Relaxed structures from a DFT study of Rh on Al's site in InAlP2 (P-4m2)

They can include metastable forms and reference structures, such as a clean host or a free molecule. Learned potentials proposed many of the starting structures, and made any amorphous part.

A periodic cell (Al23In24P48Rh, charge -2, atomic moments summing to 1.3 μB), relaxed in r2SCAN:
96
Lattice="0 8.0328 11.3876 8.0328 -12.0491 0 8.0328 12.0491 0" pbc="T T T"
In 8.01 -8.092 0.049
In 4.013 -4.002 0.002
In 8.028 -4.029 0.006
In 12.055 -4.034 0.007
In 4.043 3.96 0.048
In 8.032 8.047 0.002
In 4.037 0.053 0.051
In 16.047 0.057 0.051
P 8.032 -2.008 1.547
P 12.045 -2.011 1.547
P 8.073 2.012 1.537
P 12.005 2.011 1.539
P 8.032 6.025 1.546
P 12.046 6.025 1.545
P 7.962 -10.042 1.623
P 8.027 -6.028 1.554
P 4.015 -2.008 1.557
P 4.086 2.006 1.615
P 4.013 6.019 1.557
P 8.03 10.043 1.556
Rh 2.01 2.015 2.652
Al 6.066 2.007 2.818
Al 10.038 2.005 2.843
Al 14.01 2.007 2.821
Al 10.037 6.025 2.849
Al 10.034 -6.069 2.879
Al 6.021 -6.034 2.853
Al 6.02 -2.001 2.854
Al 10.037 -2.009 2.853
Al 6.02 6.017 2.85
Al 6.023 10.048 2.852
Al 10.037 10.093 2.881
P 2.008 0.11 4.03
P 2.007 3.918 4.029
P 6.026 -4.018 4.15
P 10.04 -4.019 4.147
P 6.029 0.004 4.145
P 14.054 0.002 4.144
P 6.025 4.013 4.141
P 10.039 4.013 4.145
P 14.052 4.01 4.145
P 6.02 8.032 4.149
P 10.038 8.036 4.14
P 10.042 0 4.155
In 3.943 0.006 5.625
In 0.075 4.03 5.626
In 3.94 4.027 5.624
In 8.106 12.053 5.628
In 8.036 -4.022 5.711
In 8.021 -0.01 5.702
In 12.063 -0.01 5.702
In 8.022 4.013 5.691
In 12.055 4.015 5.694
In 4.01 8.028 5.71
In 8.035 8.037 5.701
In 12.041 8.038 5.699
P 4.008 2.016 7.206
P 8.032 6.016 7.247
P 12.045 6.021 7.248
P 8.029 10.05 7.235
P 12.045 10.052 7.234
P 8.037 14.07 7.206
P 8.037 -6.032 7.254
P 8.038 -2.01 7.26
P 8.033 2.006 7.253
P 12.044 2.006 7.252
P 4.006 6.016 7.251
P 4.007 10.039 7.261
Al 6.011 -2.008 8.538
Al 5.998 2.005 8.52
Al 6.015 6.026 8.537
Al 10.037 6.022 8.544
Al 14.06 6.029 8.54
Al 6.031 10.04 8.539
Al 10.036 10.041 8.526
Al 6.045 14.055 8.517
Al 10.037 14.064 8.508
Al 10.038 -2.012 8.58
Al 10.038 1.985 8.565
Al 2.004 6.048 8.565
P 6.023 0.006 9.821
P 2.006 4.016 9.832
P 6.024 4.012 9.828
P 10.043 4.011 9.839
P 14.057 4.013 9.826
P 6.024 8.028 9.824
P 10.04 8.033 9.832
P 14.056 8.031 9.829
P 6.025 12.056 9.816
P 10.038 12.055 9.819
P 10.043 -0.008 9.878
P 2.009 8.039 9.882
In 8.024 8.039 11.38
In 12.053 8.038 11.383
In 8.028 12.049 11.373
In 12.048 12.048 11.374

A periodic cell (Al23In24P48Rh, charge -1, atomic moments summing to 0.7 μB), relaxed in r2SCAN:
96
Lattice="0 8.0328 11.3876 8.0328 -12.0491 0 8.0328 12.0491 0" pbc="T T T"
In 8.018 -8.084 0.073
In 4.026 0.045 0.066
In 16.059 0.05 0.07
In 4.037 3.97 0.066
P 8.021 -6.015 1.55
P 4.021 -2.021 1.549
P 8.031 -2.006 1.532
P 12.046 -2.009 1.531
P 8.085 2.014 1.523
P 11.99 2.011 1.525
P 4.022 6.033 1.549
P 8.033 6.025 1.542
P 12.043 6.027 1.543
P 8.022 10.028 1.544
P 7.933 -10.043 1.693
P 4.106 2.009 1.68
Rh 2.002 2.017 2.632
Al 6.013 -6.025 2.85
Al 10.037 -6.028 2.843
Al 6.029 -2.007 2.845
Al 10.037 -2.006 2.833
Al 6.121 2.01 2.843
Al 10.036 2.008 2.849
Al 6.027 6.026 2.848
Al 10.036 6.025 2.845
Al 6.015 10.042 2.843
Al 10.036 10.052 2.843
Al 13.948 2.007 2.85
P 2.006 0.09 3.971
P 2.008 3.935 3.973
P 6.027 -4.014 4.148
P 10.041 -4.008 4.138
P 6.053 -0.002 4.14
P 10.043 -0.006 4.144
P 14.031 -0.006 4.142
P 6.045 4.02 4.143
P 10.04 4.018 4.148
P 14.031 4.018 4.144
P 6.019 8.035 4.147
P 10.037 8.033 4.142
In 3.961 0.023 5.588
In 0.057 4.013 5.597
In 3.957 4.01 5.6
In 8.087 12.069 5.596
In 8.04 -4.018 5.702
In 8.038 -0.014 5.708
In 12.046 -0.016 5.709
In 8.032 4.018 5.708
In 12.045 4.017 5.711
In 4.008 8.035 5.702
In 8.031 8.041 5.697
In 12.044 8.041 5.694
P 8.046 -6.043 7.224
P 4.01 2.01 7.192
P 3.997 6.008 7.222
P 8.027 6.029 7.25
P 8.033 10.069 7.213
P 12.043 10.074 7.207
P 8.036 14.067 7.192
P 8.041 -2.014 7.262
P 8.037 2 7.256
P 12.038 1.998 7.257
P 12.048 6.031 7.251
P 4.003 10.036 7.265
Al 6.012 -1.998 8.53
Al 6.005 2 8.521
Al 6 6.026 8.528
Al 10.036 6.029 8.54
Al 14.073 6.028 8.53
Al 6.031 10.045 8.532
Al 10.037 10.053 8.509
Al 6.039 14.05 8.516
Al 10.037 14.065 8.495
Al 10.036 -2.017 8.586
Al 10.037 1.982 8.573
Al 2.004 6.04 8.55
P 6.03 -0.001 9.84
P 2.007 4.014 9.818
P 6.016 4.013 9.816
P 10.04 4.015 9.832
P 14.062 4.012 9.815
P 6.006 8.037 9.833
P 10.039 8.044 9.816
P 14.073 8.044 9.834
P 6.018 12.048 9.831
P 10.039 12.062 9.806
P 10.041 -0.017 9.895
P 2.009 8.034 9.888
In 4.012 4.02 11.375
In 8.022 4.011 11.375
In 12.057 4.008 11.376
In 8.028 8.038 11.367
In 12.047 8.037 11.369
In 8.037 12.056 11.368
In 12.038 12.056 11.371
In 8.033 16.067 11.374

A periodic cell (Al23In24P48Rh, charge +1, atomic moments summing to 0.6 μB), relaxed in r2SCAN:
96
Lattice="0 8.0328 11.3876 8.0328 -12.0491 0 8.0328 12.0491 0" pbc="T T T"
In 8.046 -8.043 0.012
In 0.007 0.009 -0.001
In 4.01 0.006 0.007
In 4.016 4.008 0.005
In 12.039 4.023 0.001
P 8.026 -6.035 1.544
P 4.026 -2.003 1.543
P 8.032 -2.014 1.538
P 12.051 -2.015 1.537
P 8.045 2.01 1.536
P 12.035 2.007 1.538
P 4.031 6.016 1.538
P 8.034 6.03 1.544
P 12.05 6.032 1.549
P 8.02 10.05 1.535
P 8.034 -10.048 1.641
P 4.008 2.011 1.64
Al 6.019 -6.021 2.847
Al 10.047 -6.045 2.798
Al 6.032 -2.011 2.843
Al 10.04 -2.027 2.828
Rh 2 2.011 2.775
Al 10.038 2.009 2.845
Al 6.033 6.029 2.845
Al 10.039 6.046 2.838
Al 6.016 10.038 2.842
Al 10.037 10.066 2.797
Al 6.07 2.011 2.863
Al 14.005 2.005 2.868
P 10.046 -4.052 4.128
P 6.029 -4.015 4.139
P 6.04 -0.003 4.134
P 10.044 -0.015 4.129
P 14.047 -0.007 4.139
P 2.004 0.107 4.062
P 2.017 3.913 4.066
P 6.04 4.021 4.141
P 10.044 4.031 4.137
P 14.049 4.019 4.138
P 6.026 8.034 4.137
P 10.04 8.075 4.134
In 8.039 -4.018 5.682
In 4.021 0.027 5.654
In 8.047 -0.002 5.693
In 12.038 -0.004 5.696
In 0.002 3.994 5.66
In 4.026 3.997 5.669
In 8.046 4.017 5.703
In 12.043 4.014 5.7
In 4.017 8.034 5.682
In 8.033 8.036 5.683
In 12.051 8.036 5.682
In 8.029 12.07 5.665
P 8.046 -6.036 7.219
P 8.036 -2.014 7.234
P 4.019 2.003 7.238
P 8.036 2.001 7.245
P 12.047 2.002 7.245
P 4.007 6.019 7.222
P 8.033 6.033 7.24
P 12.051 6.03 7.237
P 4.015 10.035 7.238
P 8.039 10.049 7.221
P 12.042 10.06 7.21
P 8.034 14.059 7.237
Al 6.024 -1.996 8.522
Al 10.04 -2.013 8.532
Al 6.034 2.005 8.545
Al 10.041 2.004 8.544
Al 2.008 6.02 8.531
Al 6.016 6.021 8.531
Al 10.041 6.03 8.534
Al 14.065 6.017 8.527
Al 6.025 10.045 8.526
Al 10.041 10.05 8.524
Al 6.02 14.052 8.538
Al 10.041 14.06 8.534
P 6.027 -0.011 9.849
P 10.044 -0.015 9.844
P 2.012 4.02 9.828
P 6.024 4.017 9.83
P 10.042 4.016 9.829
P 14.063 4.014 9.827
P 2.011 8.038 9.839
P 6.019 8.042 9.836
P 10.044 8.04 9.819
P 14.063 8.044 9.825
P 6.028 12.039 9.84
P 10.044 12.052 9.822
In 4.017 4.015 11.377
In 8.034 4.015 11.374
In 12.052 4.017 11.371
In 8.041 8.032 11.377
In 12.044 8.032 11.378
In 8.044 12.054 11.382
In 8.036 16.063 11.374

A periodic cell (Al11In12P24Rh, charge +2), relaxed in HSE06:
48
Lattice="-4.0164 -8.0328 -5.6938 4.0164 -8.0328 5.6938 -8.0328 4.0164 5.6938" pbc="T T T"
Al -6.027 -6.007 -2.788
P -2.034 -7.94 -1.652
P -2.019 -4.079 -1.654
P -6.035 -8.04 -1.567
P -2.008 -12.027 -1.541
P -6.026 -3.977 -1.542
In -4.055 -8.004 -0.004
In -8.056 -4.028 -0.003
In -4.04 -4.036 0.009
P -4.002 -10.02 1.518
P -0.022 -10.021 1.527
P -8.025 -6.016 1.539
P -4.012 -6.023 1.545
P -4.047 -2.009 1.519
P -0.043 -2.003 1.523
P 0.092 -14.032 1.618
P -0.006 -6.017 1.553
P -8.134 -1.993 1.621
Al -6.014 -10.02 2.821
Al -2.022 -10.012 2.843
Al -10.052 -6.039 2.766
Al -6.022 -6.018 2.842
Rh -10.043 -1.996 2.841
Al -2.043 -2.017 2.841
Al -2.017 -6.023 2.859
Al -6.019 -2.007 2.893
P -6.007 -12.027 4.124
P -6.016 -8.027 4.131
P -6.03 -4.02 4.142
P -2.012 -4.012 4.135
P -6.023 0.019 4.129
P -2.015 -8.034 4.163
P 2.016 -8.03 4.156
In -7.994 -12.061 5.665
In -8.006 -7.989 5.663
In -4.039 -7.983 5.687
In 0 -8.017 5.694
In -8.023 -3.975 5.674
In -4.006 -3.995 5.686
In -0.01 -4 5.684
In -8.014 -0.018 5.676
In -4.018 -0.001 5.694
P -3.98 -6.004 7.239
P 0.05 -6.005 7.225
P -4.015 -1.999 7.239
Al -6.012 -5.983 8.46
Al -1.964 -6.009 8.529
Al -6.016 -1.997 8.524

A periodic cell (Al11In12P24Rh, charge +1, net moment 1 μB), relaxed in HSE06:
48
Lattice="-4.0164 -8.0328 -5.6938 4.0164 -8.0328 5.6938 -8.0328 4.0164 5.6938" pbc="T T T"
Al -6.1 -6.01 -2.809
P -2.03 -7.901 -1.66
P -2.015 -4.123 -1.666
P -6.041 -8.037 -1.563
P -2.005 -12.016 -1.547
P -6.046 -3.985 -1.545
In -4.023 -12.029 -0.009
In -8.029 -8.028 0.014
In -4.029 -8 -0.035
In -8.042 -3.989 0.034
In -4.019 -4.046 -0.034
P -4.012 -10.01 1.518
P -0.03 -10.013 1.515
P -8.015 -6.01 1.549
P -4.016 -6.023 1.536
P 0.002 -6.018 1.539
P -3.983 -2.023 1.5
P -0.017 -2.014 1.51
P -0.03 -14.039 1.646
P -8.008 -1.985 1.659
Rh -10.044 -1.999 2.726
Al -6.012 -10.018 2.846
Al -2.025 -10.017 2.839
Al -10.044 -6.004 2.782
Al -2.013 -6.022 2.842
Al -2.005 -2.015 2.837
Al -6.012 -6.022 2.856
Al -5.94 -2.003 2.871
P 2.012 -8.04 4.146
P -6.011 -4.013 4.144
P -2.01 -4.015 4.134
P -6.008 0.014 4.139
P -6.014 -12.019 4.16
P -6.017 -8.027 4.165
P -2.02 -8.028 4.152
In -8.042 -3.974 5.644
In -8.035 -0.023 5.646
In -8.022 -12.032 5.696
In -8.026 -8.022 5.698
In -4.019 -8.014 5.717
In -0.004 -8.022 5.687
In -4.003 -3.996 5.697
P -4.005 -6.005 7.245
P -0.022 -6.006 7.222
P -4.01 -1.997 7.254
Al -6.033 -6.018 8.475
Al -6.022 -1.997 8.53
Al -2.004 -6.001 8.554

A periodic cell (Al11In12P24Rh), relaxed in HSE06 with forces of up to 0.13 eV/Å left:
48
Lattice="-4.0164 -8.0328 -5.6938 4.0164 -8.0328 5.6938 -8.0328 4.0164 5.6938" pbc="T T T"
In -4.037 -7.99 -5.642
Al -6.187 -6.018 -2.813
P -2.014 -7.841 -1.696
P -2.016 -4.209 -1.698
P -6.047 -8.045 -1.554
P -2.003 -12.014 -1.543
P -6.07 -3.999 -1.531
In -3.989 -8 -0.074
In -3.991 -4.069 -0.071
In -4.02 -12.033 0.002
In -8.018 -8.036 0.04
In -0.016 -12.079 0.051
In -8.028 -3.962 0.091
P -4.021 -10.003 1.52
P -0.037 -10.013 1.518
P -4.016 -6.037 1.534
P 0.003 -6.029 1.533
P -3.918 -2.045 1.487
P 0.018 -2.036 1.503
P -7.998 -6.02 1.576
P -0.149 -14.048 1.698
P -7.9 -1.997 1.735
Rh -10.05 -2.009 2.554
Al 1.974 -10.088 2.817
Al -2.032 -10.032 2.845
Al -10.031 -5.974 2.812
Al -2.01 -6.032 2.84
Al -1.963 -2.02 2.835
Al -6.008 -10.029 2.879
Al -5.994 -6.041 2.886
Al 2 -6.024 2.851
Al -5.851 -2.019 2.869
P 2.007 -8.059 4.148
P -2.004 -4.022 4.14
P -6.022 -12.019 4.213
P -6.015 -8.045 4.212
P -2.032 -8.037 4.158
P -5.986 -4.023 4.166
P -5.991 -0.005 4.163
In -8.066 -3.984 5.618
In -8.067 -0.039 5.617
In -0.009 -8.033 5.692
In -3.991 -4.021 5.724
In -4.003 -8.065 5.774
P -0.102 -6.014 7.23
P -4.03 -6.023 7.275
P -4.007 -2.013 7.278
Al -2.045 -6.005 8.6

A periodic cell (Al11In12P24Rh, charge -1, net moment 1 μB), relaxed in HSE06:
48
Lattice="-4.0164 -8.0328 -5.6938 4.0164 -8.0328 5.6938 -8.0328 4.0164 5.6938" pbc="T T T"
In -4.042 -7.98 -5.606
Al -6.17 -6.024 -2.823
P -2.009 -7.952 -1.726
P -2.019 -4.112 -1.724
P -2.001 -12.062 -1.534
P -6.04 -8.05 -1.547
P -6.073 -4.012 -1.527
In -3.951 -8.031 -0.095
In -3.965 -4.052 -0.096
In -0.069 -4.035 -0.097
In -4.019 -12.042 0.007
In -8.017 -8.042 0.038
In -0.019 -12.094 0.08
In -8.017 -3.961 0.116
P -4.029 -10.014 1.536
P -0.027 -10.011 1.53
P -4.009 -6.044 1.508
P -0.004 -6.034 1.5
P -3.92 -2.046 1.498
P 0.029 -2.047 1.515
P -7.998 -6.039 1.583
P -0.141 -14.049 1.698
P -7.906 -2.007 1.732
Rh -10.05 -2.013 2.597
Al -2.027 -10.043 2.848
Al -2.007 -6.04 2.819
Al 1.988 -6.031 2.84
Al -1.956 -2.02 2.833
Al -6.012 -10.041 2.898
Al 1.97 -10.043 2.858
Al -5.984 -6.053 2.878
Al -10.03 -6.033 2.85
Al -5.866 -2.024 2.861
P -2.002 -4.032 4.135
P -6.024 -12.03 4.235
P -6.011 -8.049 4.224
P -2.041 -8.036 4.154
P 2.01 -8.025 4.161
P -5.988 -4.033 4.163
P -5.997 -0.012 4.169
In -8.096 -4.017 5.598
In -0.014 -8.038 5.691
In -3.991 -4.033 5.72
In -3.997 -8.085 5.803
P -0.106 -6.022 7.239
P -4.037 -6.02 7.283
P -4.006 -2.023 7.276
Al -2.051 -6.008 8.609

A periodic cell (Al11In12P24Rh, charge -2, net moment 2 μB), relaxed in HSE06:
48
Lattice="-4.0164 -8.0328 -5.6938 4.0164 -8.0328 5.6938 -8.0328 4.0164 5.6938" pbc="T T T"
Al -6.104 -6.026 -2.873
Al -2 -9.983 -2.803
P -2.008 -4.13 -1.651
P -2.016 -12.039 -1.56
P -2.002 -7.915 -1.647
P -6.029 -4.029 -1.554
P -6.023 -8.027 -1.538
In -3.939 -8.035 -0.059
In -0.071 -8.049 -0.052
In -3.948 -4.017 -0.066
In -0.074 -3.992 -0.057
In -0.035 -12.1 0.048
In -4.013 -12.04 0.008
In -8.022 -8.018 0.024
In -0.039 -16.006 0.052
In -7.993 -3.955 0.062
P -0.007 -10.043 1.541
P -4.016 -6.028 1.525
P -0.001 -6.017 1.507
P -3.938 -2.02 1.538
P 0.038 -2.001 1.54
P -0.11 -14.052 1.609
P -4.032 -10.026 1.558
P -8.017 -6.013 1.575
P -7.931 -2.009 1.636
Rh -10.05 -2.009 2.625
Al -2.008 -10.053 2.846
Al -2.001 -6.023 2.816
Al 1.982 -6.023 2.84
Al -5.936 -2.007 2.83
Al -1.954 -1.996 2.846
Al 1.976 -10.093 2.893
Al -6.022 -10.045 2.893
Al -6.001 -6.034 2.87
P -2.018 -8.024 4.128
P 1.996 -8.035 4.132
P -2.007 -4.018 4.145
P -6.028 -12.043 4.208
P -6.019 -8.039 4.196
P -6.015 -4.014 4.159
P -6.017 -0.005 4.17
In -0.008 -8.04 5.689
In -4.015 -4.032 5.714
In -3.988 -8.093 5.758
P -0.092 -6.023 7.238
P -4.048 -6.033 7.266
P -4.013 -2.01 7.262
Al -2.056 -6.016 8.586

A periodic cell (Al11In12P24Rh, charge -3, net moment 1 μB), relaxed in HSE06:
48
Lattice="-4.0164 -8.0328 -5.6938 4.0164 -8.0328 5.6938 -8.0328 4.0164 5.6938" pbc="T T T"
Al -6.05 -6.002 -2.926
Al -2.007 -10.043 -2.807
P -2.003 -8.01 -1.69
P -2.022 -4.015 -1.696
P -2.017 -12.074 -1.569
P -6.024 -8.005 -1.569
P -6.046 -4.019 -1.576
In -0.09 -8.059 -0.092
In -3.926 -8.039 -0.102
In -3.948 -3.978 -0.11
In -0.102 -3.954 -0.102
In -4.019 -12.032 -0.009
In -8.027 -8.005 -0.014
In -0.039 -15.955 0.087
In -0.037 -12.108 0.071
In -7.994 -3.922 0.073
P -4.049 -10.018 1.547
P -0.008 -10.022 1.537
P -4.013 -6.012 1.478
P -0.017 -6.003 1.455
P -3.967 -1.998 1.53
P 0.031 -1.99 1.529
P -8.022 -6.014 1.552
P 0.008 -14.025 1.661
P -8.046 -2.003 1.666
Al -2.016 -10.042 2.83
Al -6 -6.031 2.837
Al -2.006 -6.017 2.78
Al 1.966 -6.013 2.803
Rh -10.043 -1.998 2.827
Al -6.001 -1.993 2.775
Al -1.966 -1.977 2.822
Al -6.032 -10.037 2.892
Al 1.97 -10.008 2.896
P -2.036 -8.007 4.109
P 1.998 -7.974 4.137
P -6.025 -4.004 4.122
P -2.013 -4.009 4.116
P -6.031 0.006 4.139
P -6.039 -12.03 4.21
P -6.027 -8.025 4.187
In -0.022 -8.021 5.673
In -4.027 -4.024 5.682
In -4 -8.109 5.776
P -4.056 -6.012 7.248
P -0.085 -6.008 7.232
P -4.016 -1.998 7.233
Al -2.064 -5.992 8.572

A periodic cell (Al11In12P24Rh, charge +4), relaxed in HSE06:
48
Lattice="-4.0164 -8.0328 -5.6938 4.0164 -8.0328 5.6938 -8.0328 4.0164 5.6938" pbc="T T T"
Al -6.03 -6.026 -2.774
Rh -2.02 -6.025 -2.818
P -2.026 -7.963 -1.649
P -2.017 -4.08 -1.645
P -2.011 -12.051 -1.533
P -6.028 -8.051 -1.54
P -6.008 -3.987 -1.521
In -4.05 -8.011 0.005
In -8.058 -4.058 -0.044
In -4.031 -4.052 0.024
P -3.982 -10.037 1.532
P -0.011 -10.043 1.546
P -4.033 -2.014 1.54
P -8.041 -6.015 1.557
P -4.019 -6.037 1.571
P -0.013 -6.028 1.575
P -0.043 -2.007 1.555
P 0.105 -14.046 1.673
P -8.168 -1.997 1.689
Al -6.002 -10.02 2.813
Al -2.005 -10.03 2.846
Al -10.065 -6.062 2.796
Al -6.027 -6.03 2.843
Al -2.023 -6.03 2.865
Al 2.007 -6.027 2.851
Al -6.002 -2.013 2.904
Al -2.039 -2.027 2.856
P -6.011 -12.025 4.111
P -6.028 -8.037 4.126
P -6.047 -4.033 4.14
P -6.033 0.022 4.125
P -1.997 -8.052 4.179
P 2.013 -8.037 4.163
P -2.013 -4.025 4.161
In -4.038 -7.974 5.635
In -8.015 -7.999 5.654
In 0.012 -8.025 5.698
In -8.026 -3.987 5.688
In -4.022 -4.002 5.663
In -0.004 -4.011 5.68
In -8.017 -0.023 5.685
In -4.03 -0.019 5.673
P 0.064 -6.012 7.24
P -3.983 -6.031 7.263
P -4.019 -2.012 7.256
Al -6.02 -5.99 8.488
Al -1.949 -6.009 8.529
In -3.984 -4.052 11.345

A periodic cell (Al11In12P24Rh, charge -4), relaxed in HSE06:
48
Lattice="-4.0164 -8.0328 -5.6938 4.0164 -8.0328 5.6938 -8.0328 4.0164 5.6938" pbc="T T T"
Al -5.97 -6.024 -2.943
Al -2.006 -9.978 -2.766
P -2.035 -12.058 -1.589
P -1.977 -7.937 -1.645
P -5.982 -4.054 -1.579
P -1.991 -4.093 -1.641
P -5.992 -8.002 -1.531
In -3.882 -8.049 -0.056
In -3.904 -3.974 -0.065
In -4.01 -12.049 0.007
In -0.108 -8.087 -0.022
In -8.025 -8.001 -0.006
In -7.963 -3.92 0.037
In -0.104 -3.929 -0.04
In -0.055 -15.955 0.063
In -0.056 -12.156 0.055
P -4.014 -6.016 1.518
P -0.014 -6 1.486
P 0.087 -14.053 1.636
P 0.021 -10.09 1.554
P -4.038 -10.05 1.58
P -8.032 -6 1.559
P -8.105 -2.032 1.647
P -3.987 -1.991 1.582
P 0.038 -1.95 1.569
Al -1.983 -10.079 2.837
Al -1.997 -6.028 2.799
Al 1.963 -6.023 2.819
Rh -10.037 -1.999 2.832
Al -6.061 -1.999 2.779
Al -6.028 -10.064 2.9
Al 1.985 -10.095 2.928
Al -6.014 -6.034 2.853
Al -1.966 -1.966 2.851
P -2.005 -8.03 4.1
P 1.982 -8.015 4.11
P -6.055 -4.008 4.145
P -2.015 -4.014 4.138
P -6.038 -12.061 4.202
P -6.035 -8.042 4.179
P -6.046 -0.007 4.161
In -0.008 -8.042 5.686
In -4.044 -4.048 5.693
In -3.992 -8.16 5.752
P -4.052 -6.057 7.243
P -0.052 -6.027 7.249
P -4.016 -2.011 7.238
Al -2.054 -6.02 8.566

A periodic cell (Al11In12P24Rh, charge +3, net moment 1 μB), relaxed in HSE06:
48
Lattice="-4.0164 -8.0328 -5.6938 4.0164 -8.0328 5.6938 -8.0328 4.0164 5.6938" pbc="T T T"
Al -6.033 -6.014 -2.782
Rh -2.022 -6.018 -2.833
P -6.028 -8.046 -1.558
P -2.031 -7.951 -1.647
P -2.018 -4.079 -1.646
P -2.009 -12.038 -1.538
P -6.016 -3.98 -1.536
In -4.053 -8.006 0.001
In -8.054 -4.04 -0.031
In -4.037 -4.043 0.017
P -3.993 -10.028 1.52
P -0.017 -10.034 1.537
P -8.033 -6.014 1.549
P -4.041 -2.012 1.526
P -0.043 -2.002 1.539
P 0.098 -14.04 1.648
P -4.012 -6.028 1.553
P -0.007 -6.022 1.562
P -8.155 -1.995 1.66
Al -6.004 -10.021 2.815
Al -2.017 -10.018 2.841
Al -10.061 -6.047 2.784
Al -6.018 -6.022 2.839
Al -2.043 -2.022 2.846
Al -2.018 -6.027 2.858
Al -6.007 -2.01 2.898
P -6.01 -12.027 4.116
P -6.025 -8.031 4.125
P -6.041 -4.026 4.14
P -2.009 -4.019 4.142
P -6.031 0.019 4.128
P -2.002 -8.041 4.167
P 2.012 -8.035 4.16
In -8.011 -7.992 5.656
In -4.036 -7.982 5.652
In 0.005 -8.021 5.7
In -8.025 -3.982 5.682
In -4.011 -3.999 5.665
In -0.007 -4.006 5.683
In -8.017 -0.019 5.683
In -4.02 -0.009 5.676
P 0.056 -6.007 7.23
P -4.017 -2.006 7.248
P -3.982 -6.018 7.252
Al -6.018 -5.989 8.477
Al -1.953 -6.012 8.529
Al -6.023 -2.005 8.537
In -3.982 -4.042 11.349

A periodic cell (Al11In12P24Rh, net moment 2 μB), relaxed in HSE06:
48
Lattice="-4.0164 -8.0328 -5.6938 4.0164 -8.0328 5.6938 -8.0328 4.0164 5.6938" pbc="T T T"
In -4.009 -7.997 -5.643
Al -6.073 -6.017 -2.817
Rh -2.01 -6.023 -2.842
P -2.02 -8.038 -1.677
P -2.027 -4.006 -1.672
P -6.034 -8.048 -1.559
P -1.998 -12.069 -1.529
P -6.053 -4.001 -1.534
In -3.995 -8.03 -0.054
In 0.011 -12.065 0.043
In -4.021 -12.043 0.002
In -8.024 -8.04 0.01
In -4 -4.03 -0.048
In -8.036 -3.99 0.064
P -4.022 -10.021 1.534
P -0.022 -10.014 1.531
P -4.008 -6.035 1.515
P -0.006 -6.029 1.512
P -3.995 -2.025 1.516
P -0.003 -2.03 1.521
P -8.011 -6.037 1.556
P -0.003 -14.042 1.667
P -8.037 -2.006 1.668
Al -2.023 -10.032 2.847
Al -10.039 -6.079 2.814
Al -2.01 -6.034 2.831
Al -2 -2.019 2.831
Al -6.018 -10.036 2.867
Al -6 -6.039 2.854
Al -5.973 -2.013 2.86
P -6.008 -4.025 4.144
P -2.003 -4.023 4.131
P -6.021 -12.036 4.186
P -6.012 -8.038 4.18
P -2.032 -8.034 4.157
P 2.017 -8.006 4.168
P -6.016 0 4.151
In -8.064 -4.011 5.628
In -8.071 -0.01 5.631
In -0.01 -8.027 5.693
In -3.999 -4.017 5.695
In -4.018 -8.047 5.757
P -0.023 -6.017 7.241
P -4.01 -6.007 7.258
P -4.01 -2.013 7.251
Al -6.037 -5.966 8.515
Al -6.032 -2.007 8.526
Al -2.01 -6.01 8.57

A periodic cell (Al11In12P24Rh, charge -2), relaxed in HSE06:
48
Lattice="-4.0164 -8.0328 -5.6938 4.0164 -8.0328 5.6938 -8.0328 4.0164 5.6938" pbc="T T T"
In -4.028 -7.926 -5.566
P -4.047 -5.991 -3.949
Al -6.108 -5.995 -2.873
Rh -2.009 -6.013 -2.825
P -2.01 -8.078 -1.772
P -2.031 -3.95 -1.764
P -6.033 -8.028 -1.583
P -1.987 -12.101 -1.53
P -6.084 -3.995 -1.546
In -3.933 -8.033 -0.141
In -3.959 -4.004 -0.138
In -4.017 -12.028 -0.007
In -8.01 -8.027 -0.003
In -0.002 -12.1 0.111
In -8.017 -3.926 0.126
P -0.012 -6.017 1.444
P -4.04 -9.997 1.525
P -0.025 -9.98 1.522
P -3.998 -6.026 1.458
P -3.943 -2.019 1.491
P 0.032 -2.038 1.501
P -7.995 -6.039 1.558
P -8.006 -1.999 1.749
Al -2.029 -10.025 2.835
Al -10.027 -6.114 2.842
Al -5.973 -6.048 2.843
Al -2.003 -6.029 2.781
Al 1.979 -6.016 2.806
Al -5.932 -2.003 2.803
Al -1.96 -2 2.805
Al -6.019 -10.028 2.89
Al 1.971 -9.927 2.858
P -2.054 -8.012 4.139
P -5.99 -4.018 4.122
P -1.996 -4.017 4.105
P -6.003 0.002 4.142
P -6.03 -12.013 4.232
P -6.008 -8.033 4.214
P 2.021 -7.95 4.175
In -8.112 -4.025 5.549
In -8.127 0.023 5.547
In -0.024 -8.011 5.677
In -3.994 -4.022 5.682
In -4.004 -8.096 5.826
P -0.093 -5.999 7.236
P -4.005 -2.009 7.243
P -4.037 -5.989 7.264
Al -2.052 -5.983 8.597

A periodic cell (Al11In12P24Rh, charge +2), relaxed in DD-RSH-CAM:
48
Lattice="-4.0164 -8.0328 -5.6938 4.0164 -8.0328 5.6938 -8.0328 4.0164 5.6938" pbc="T T T"
Rh -2.011 -6.012 -2.852
Al -6.024 -6.006 -2.787
P -2.035 -7.936 -1.663
P -2.019 -4.083 -1.665
P -6.035 -8.04 -1.574
P -2.007 -12.026 -1.547
P -6.026 -3.976 -1.546
In -4.053 -8.002 -0.006
In -8.057 -4.024 -0.001
In -4.037 -4.037 0.006
P -4.002 -10.019 1.523
P -0.023 -10.021 1.533
P -8.025 -6.015 1.545
P -4.05 -2.01 1.524
P -0.045 -2.003 1.529
P 0.095 -14.032 1.627
P -4.012 -6.023 1.55
P -0.006 -6.017 1.56
P -8.139 -1.992 1.632
Al -6.013 -10.02 2.821
Al -2.022 -10.011 2.843
Al -10.053 -6.037 2.766
Al -6.021 -6.018 2.842
Al -2.044 -2.018 2.841
Al -2.018 -6.024 2.86
Al -6.022 -2.007 2.894
P -6.006 -12.027 4.117
P -6.016 -8.026 4.125
P 2.017 -8.031 4.15
P -6.03 -4.02 4.137
P -2.012 -4.013 4.128
P -6.024 0.019 4.122
P -2.015 -8.034 4.158
In -7.992 -12.058 5.667
In -8.005 -7.991 5.665
In -4.04 -7.986 5.689
In 0.001 -8.017 5.694
In -8.026 -3.974 5.672
In -4.006 -3.996 5.686
In -0.01 -4 5.683
In -8.016 -0.019 5.674
In -4.018 -0.001 5.694
P -3.979 -6.005 7.245
P 0.053 -6.005 7.231
P -4.015 -2 7.245
Al -6.011 -5.985 8.459
Al -1.962 -6.008 8.53
Al -6.016 -1.997 8.525
